gaseous CrBr4, name: chromium tetrabromide; binary-encounter-Bethe (BEB) theory on Hartree-Fock orbitals with an ωB97M-V threshold (remark: not checked against measurements; its ionization threshold is unsure; Hartree-Fock's electronic state may differ from DFT's); total electron-impact ionization cross section at 12 eV: 0.534 Å²; total electron-impact ionization cross section at 15 eV: 3.00 Å²; total electron-impact ionization cross section at 20 eV: 7.68 Å²; total electron-impact ionization cross section at 30 eV: 13.2 Å²; total electron-impact ionization cross section at 50 eV: 17.2 Å²; total electron-impact ionization cross section at 70 eV: 17.6 Å²
gas-phase oxidative addition IrCp(CO) + H2 → IrH2Cp(CO); ωB97M-V//ωB97X-D3(BJ) (remark: this method missed its lab check on activation energies; strong spin-orbit coupling is left out); Δ‡H at 298 K (triplet PES, referenced to separated reactants): 46.8 kJ mol⁻¹
initially unpassivated, dimerized silicon (100) in the buckled p(2×2) structure, after adsorbing 5.1 fluorine atoms per nm², simulation cell with a 1.18 nm² cross-section parallel to the surface; r²SCAN+rVV10; q_F from Bader charge analysis, averaged over added F with 1 Si in the first coordination shell: -0.87 e; d(F-Si), mean for added F bonded to 1 Si: 1.604 Å
free-standing (001) slab of tetragonal (P42/nmc) ZrO₂ with 6 cation layers, indexing cell: 3.6 × 3.6 × 5.2 Å, surface substitution: O → 2 F, count on each face: 2 per 26 Å² cell; one-shot HSE06 on r²SCAN+rVV10 orbitals and geometries (remark: not checked against measurements; it may have no barrier to the lower form; only metastable); E_surf (mean of both faces, relative to the crystal and free HF and H2O at 0 K): -0.8 J m-2; E − E_ref (ref.: bulk monoclinic P21/c with isolated HF and H₂O at 0 K): -128.9 meV per cation; oxygen-to-fluorine substitution energy of the bare film per O replaced by 2 F (reactant HF, byproduct H₂O, negative if favorable): -1.700 eV; ionisation energy minus that of the adsorbate-free film (taken from the bulk valence band edge, mean of both sides): 0.60 eV
Si(001)-(2×1)-Cl surface, reaction Sn (second layer) + Si (top layer) → Sn (top layer) + Si (second layer) (direct exchange between the top two layers; the two bonded atoms swap places directly, with no adatom or vacancy to help), cell cross-section 2.36 nm² parallel to the surface; r²SCAN+rVV10 (remark: not checked against measurements); reaction energy: 0.00 eV
a-SiO₂ (4.1 OH/nm²), inhibitor layer of (tert-butyl)(dimethylamino)dimethylsilane (bound by SiMe2(tBu)(NMe2) + H* → SiC6H15* + C2H7N), cell footprint 1.45 nm²; optB88-vdW//r²SCAN+rVV10 (remark: r2SCAN+rVV10 missed its lab check on layers' densities and losses; one patch of a glass that a learned potential made; the slab has a lower form); saturated surface coverage, with filling stopped when sites run out or the energy gain per further molecule is more than 0.6 eV below that of the first: 2.1 molecules per nm²
O vacancy at the 180° domain wall on (010) in polar orthorhombic (Pca2₁) HfO₂, with the tetragonal pattern reversed and the polar layers in register, which is locally Pbca, charge 0, defect at (0.25, 0.25, 0.25) of the non-polar parent's cell, 4-fold O site, one defect per 53 Å² of wall, wall moving with oxygen staying in its cation tetrahedron; HSE06 on r²SCAN+rVV10 geometries (remark: not checked against measurements); migration barrier for the domain-wall step through the defect, easier direction: 1.942 eV; energy barrier for the domain wall to step through the defect in the harder direction: 1.943 eV; ΔE_barrier for the DW to pass the defect, overall, easier direction: 1.953 eV; overall energy barrier for the domain wall to pass the defect, harder direction: 1.959 eV; pristine-wall migration barrier for the same area of wall: 1.934 eV
C₂H₆* dissociation to 2 CH₃* on Mo(110); optB88-vdW//rev-vdW-DF2 (remark: not checked against measurements); energy of reaction with all species adsorbed separately: -0.74 eV
GeF₃-H oxidation at the Ge-H bond (oxidant: HO₂⁻, solvent: water), stepwise oxidation mechanism, 3 additional explicit waters, etchant concentration 1 mol/L; ωB97M-V/SMD//B3LYP-D4 (remark: this method missed its lab check); G(TS4) − G(separated reactants) at 25 °C (TS4 involving 2 H transfers): -12.8 kJ mol⁻¹; G_rel of the 4th intermediate (adduct, 25 °C, separated reactants as reference): -15.7 kJ mol⁻¹; Gibbs free energy change from the separated reactants to the product complex at 25 °C: -459.3 kJ mol⁻¹
gas-phase dissociative electron attachment e⁻ + AlMe2(SiCl3) → AlMe2 + SiCl3⁻; r²SCAN-D4//ωB97X-D3(BJ) (remark: not checked against measurements); thermochemical threshold at 0 K: 0.24 eV
gas-phase reaction BiH → Bi + H; PBE0-D3(BJ) (remark: not checked against measurements; spin-orbit coupling is treated only roughly); bond dissociation enthalpy (BDE) at 298 K: 206.9 kJ mol⁻¹; ΔS(298 K, 1 bar) for the reaction: 87 J/(mol K)
Rh in Fm3̄m, #225, freestanding 3.08 nm (111) film, 14 monolayers, 300 K, transport along [101̄]; PBEsol on rescaled r²SCAN geometries (remark: not checked against measurements; functionals differ widely on its moments); ballistic-limit G/W: 73.5 G₀/nm; G_ballistic/A: 1.86 ×10¹⁵ S/m²; specific ballistic conductance (G/A) divided by its bulk value: 0.801; bulk-normalized conductivity (CRTA, same τ as bulk): 0.660